{"formula": "monoclinic W-Pt-Ni compound W₂Pt₄Ni₃", "sg": "C2/m, No. 12", "case": "-2.4% uniaxial strain along [100]", "xc": "r2SCAN meta-GGA", "average DOS within approximately ±0.2 eV of the Fermi level [states/eV per atom]": 0.442, "energy relative to the unstrained structure [meV/atom]": 7.432, "tension-positive uniaxial stress [GPa]": -7.181}
{"formula": "FePt3Cd2", "sg": "P4/mmm", "case": "on the lattice of FePt3Zn2", "xc": "HSE12s", "average DOS within approximately ±0.2 eV of the Fermi level [states/eV per atom]": 0.285, "spin polarization around the Fermi energy [%]": -31.62, "maximum site-projected spin moment [μ_B]": 3.861}
{"formula": "tetragonal Hf-Os-Co compound Hf₅Os₄Co", "sg": "P4/mmm, No. 123", "xc": "GGA-PBEsol", "average DOS within approximately ±0.2 eV of the Fermi level [states/eV per atom]": 0.386}
{"formula": "tetragonal V-Mn-Ir compound VMnIr₂", "sg": "P4/mmm, No. 123", "xc": "WC", "average DOS within approximately ±0.2 eV of the Fermi level [states/eV per atom]": 0.795, "⟨vF⟩ [10⁵ m/s]": 4.298, "spin polarization around the Fermi energy [%]": -33.42, "maximum site-projected spin moment [μ_B]": 1.996}
{"formula": "BaO4", "sg": "C2/c", "xc": "r2SCAN meta-GGA", "remark": "doubtful: the average over energy may be far from the value at the Fermi level itself, and can even change the other way", "average DOS within approximately ±0.2 eV of the Fermi level [states/eV per atom]": 1.096}
{"formula": "monoclinic Ga1 In1 La3 Pt3 Sn1", "sg": "Pm, No. 6", "case": "-4.5% biaxial strain in the (100) plane", "xc": "r2SCAN+SOC", "average DOS within approximately ±0.2 eV of the Fermi level [states/eV per atom]": 0.509}
{"formula": "cubic scandium platinum boride (Sc₂Pt₆B)", "sg": "Fm-3m, No. 225", "case": "on the lattice of Sc2Ni6B", "xc": "DFT-LDA", "average DOS within approximately ±0.2 eV of the Fermi level [states/eV per atom]": 0.890}
{"formula": "hexagonal V-Cu compound VCu₃", "sg": "P6₃/mmc, No. 194", "xc": "PBEsol+SOC", "remark": "not the ground state", "average DOS within approximately ±0.2 eV of the Fermi level [states/eV per atom]": 0.898, "maximum site-projected spin moment [μ_B]": 1.393, "max. abs. orbital moment on a single atom [μ_B]": 0.006}
{"formula": "orthorhombic calcium copper oxide (Ca₂CuO₃)", "sg": "Immm, No. 71", "xc": "PBEsol+U", "average DOS within approximately ±0.2 eV of the Fermi level [states/eV per atom]": 0.117}
{"formula": "rhombohedral titanium chromium telluride (Ti₃CrTe₆)", "sg": "R-3, No. 148", "xc": "r2SCAN+rVV10", "average DOS within approximately ±0.2 eV of the Fermi level [states/eV per atom]": 0.593, "spin polarization around the Fermi energy [%]": 67.31, "maximum site-projected spin moment [μ_B]": 3.669}
{"formula": "trigonal C1 N3 Nb3 Ti1", "sg": "P3m1, No. 156", "case": "-2.4% uniaxial strain along [11-20]", "xc": "GGA-PBEsol", "average DOS within approximately ±0.2 eV of the Fermi level [states/eV per atom]": 0.400, "energy relative to the unstrained structure [meV/atom]": 6.174, "tension-positive uniaxial stress [GPa]": -8.039}
{"formula": "cubic V-Co compound VCo", "sg": "Pm-3m, No. 221", "case": "+3% uniaxial strain along [111], other dimensions held", "xc": "WC", "average DOS within approximately ±0.2 eV of the Fermi level [states/eV per atom]": 1.053, "⟨vF⟩ [10⁵ m/s]": 2.563, "spin polarization around the Fermi energy [%]": 70.52, "maximum site-projected spin moment [μ_B]": 1.212}
{"formula": "Sc2IrCoGa4", "sg": "Amm2", "case": "-1% biaxial strain in the (001) plane", "xc": "SCAN+rVV10", "average DOS within approximately ±0.2 eV of the Fermi level [states/eV per atom]": 0.643}
{"formula": "tetragonal Sc-Li-Cu compound Sc₂LiCu₂", "sg": "I4/mmm, No. 139", "xc": "vdW-DF-cx", "average DOS within approximately ±0.2 eV of the Fermi level [states/eV per atom]": 0.501}
{"formula": "tetragonal magnesium copper tungsten nitride (MgCu₂WN₄)", "sg": "I-42m, No. 121", "case": "+3% uniaxial strain along [100]", "xc": "TPSS", "average DOS within approximately ±0.2 eV of the Fermi level [states/eV per atom]": 0.678}
{"formula": "Y₂C electride", "sg": "R-3m, No. 166", "case": "+2.25% shear strain between [11-20] and [0001]", "xc": "r2SCAN meta-GGA", "average DOS within approximately ±0.2 eV of the Fermi level [states/eV per atom]": 0.759, "⟨vF⟩ [10⁵ m/s]": 2.256, "energy relative to the unstrained structure [meV/atom]": 0.558, "shear stress σs [GPa]": 0.340}
{"formula": "tetragonal Fe-Pd-Au compound FePd₆Au", "sg": "P4/mmm, No. 123", "xc": "r2SCAN meta-GGA", "average DOS within approximately ±0.2 eV of the Fermi level [states/eV per atom]": 0.794, "spin polarization around the Fermi energy [%]": -44.38, "maximum site-projected spin moment [μ_B]": 3.447}
{"formula": "cubic Ba1 O6 Ru1 Sr1 Ti1", "sg": "F-43m, No. 216", "case": "+1.5% uniaxial strain along [111]", "xc": "r2SCAN+D3(BJ)", "average DOS within approximately ±0.2 eV of the Fermi level [states/eV per atom]": 0.215, "spin polarization around the Fermi energy [%]": -100, "maximum site-projected spin moment [μ_B]": 1.247, "energy relative to the unstrained structure [meV/atom]": 2.246, "tension-positive uniaxial stress [GPa]": 3.884}
{"formula": "PtPdHgIn", "sg": "Pmmm", "case": "at 4 GPa", "xc": "WC", "average DOS within approximately ±0.2 eV of the Fermi level [states/eV per atom]": 0.426, "⟨vF⟩ [10⁵ m/s]": 6.860}
{"formula": "tetragonal yttrium nickel manganese germanide (Y₂Ni₃MnGe₄)", "sg": "P-4m2, No. 115", "xc": "GGA-PBEsol", "average DOS within approximately ±0.2 eV of the Fermi level [states/eV per atom]": 0.550, "spin polarization around the Fermi energy [%]": 13.96, "maximum site-projected spin moment [μ_B]": 2.546}
{"formula": "orthorhombic Ta-Au compound Ta₄Au", "sg": "Fmmm, No. 69", "case": "+0.8% biaxial strain in the (001) plane", "xc": "optB88-vdW", "average DOS within approximately ±0.2 eV of the Fermi level [states/eV per atom]": 0.948}
{"formula": "monoclinic Au1 Co1 In6 Ni1 Pd1", "sg": "Pm, No. 6", "xc": "GGA-PBEsol", "average DOS within approximately ±0.2 eV of the Fermi level [states/eV per atom]": 0.355}
{"formula": "hexagonal potassium cobalt bromide (KCoBr₃)", "sg": "P6₃/mmc, No. 194", "case": "no spin", "xc": "rMGGAC", "average DOS within approximately ±0.2 eV of the Fermi level [states/eV per atom]": 0.999}
{"formula": "tetragonal Sc-Pd-Ga compound Sc₂PdGa₂", "sg": "P4/mbm, No. 127", "xc": "GGA-PBEsol", "average DOS within approximately ±0.2 eV of the Fermi level [states/eV per atom]": 0.624, "GH [GPa]": 50.21, "isotropic Young's modulus in the Voigt–Reuss–Hill (VRH) scheme [GPa]": 130.0, "C11 [GPa]": 152.0, "C12 [GPa]": 116.8, "C13 [GPa]": 69.54}
{"formula": "tetragonal indium manganese germanide (InMnGe)", "sg": "P4/nmm, No. 129", "xc": "WC", "average DOS within approximately ±0.2 eV of the Fermi level [states/eV per atom]": 0.509, "spin polarization around the Fermi energy [%]": 30.77, "maximum site-projected spin moment [μ_B]": 2.493}
{"formula": "orthorhombic Ta-Mo-Rh compound TaMoRh₈", "sg": "Cmmm, No. 65", "case": "-1% biaxial strain in the (001) plane", "xc": "GGA-PBEsol", "average DOS within approximately ±0.2 eV of the Fermi level [states/eV per atom]": 1.078, "energy relative to the unstrained structure [meV/atom]": 3.574, "average in-plane stress (σxx + σyy)/2 (tensile > 0) [GPa]": -4.154}
{"formula": "φ-AgIn2", "sg": "I4/mcm", "case": "-1.5% uniaxial strain along [001]", "xc": "SCAN+rVV10", "average DOS within approximately ±0.2 eV of the Fermi level [states/eV per atom]": 0.387}
{"formula": "orthorhombic Ta-In compound Ta₇In", "sg": "Cmmm, No. 65", "case": "at 9 GPa", "xc": "GGA-PBEsol", "average DOS within approximately ±0.2 eV of the Fermi level [states/eV per atom]": 0.738}
{"formula": "tetragonal Bi1 P1 Tl2", "sg": "I-42d, No. 122", "case": "+1.5% shear strain between [001] and [110]", "xc": "GGA-PBEsol", "average DOS within approximately ±0.2 eV of the Fermi level [states/eV per atom]": 0.141, "energy relative to the unstrained structure [meV/atom]": 0.482, "shear stress σs [GPa]": 0.299}
{"formula": "orthorhombic Co-Pt-Cu compound CoPt₂Cu₃", "sg": "Pmmm, No. 47", "case": "+1.5% biaxial strain in the (001) plane, other dimensions held", "xc": "HSE06 hybrid DFT", "average DOS within approximately ±0.2 eV of the Fermi level [states/eV per atom]": 0.272, "spin polarization around the Fermi energy [%]": -13.85, "maximum site-projected spin moment [μ_B]": 2.431}
{"formula": "tetragonal Nb-Co-Ti compound NbCo₄Ti₅", "sg": "P4/mmm, No. 123", "xc": "HSE06 hybrid DFT", "remark": "doubtful", "average DOS within approximately ±0.2 eV of the Fermi level [states/eV per atom]": 0.366, "spin polarization around the Fermi energy [%]": 17.99, "maximum site-projected spin moment [μ_B]": 1.686}
{"formula": "tetragonal Pd-Ag compound Pd₈Ag", "sg": "I4/mmm, No. 139", "case": "+3.6% biaxial strain in the (001) plane", "xc": "GGA-PBEsol", "average DOS within approximately ±0.2 eV of the Fermi level [states/eV per atom]": 1.792, "energy relative to the unstrained structure [meV/atom]": 13.25, "average in-plane stress (σxx + σyy)/2 (tensile > 0) [GPa]": 3.400}